DFT results

Ag2AlGaS4 in P2221, #17, 2 + 2 superlattice; SCAN0; computed VBM–CBM gap 3.60 eV